compound; space group; functional; c44 [GPa]; ν_VRH; longitudinal acoustic velocity (polycrystalline average) [km/s]; transverse wave speed cT in a polycrystalline solid [km/s]; Debye characteristic temperature from elastic data [K]
HfZrNbN3; P3m1, #156; PET-OMat-S (machine-learned potential); 173.5; 0.294; 6.573; 3.548; 520.6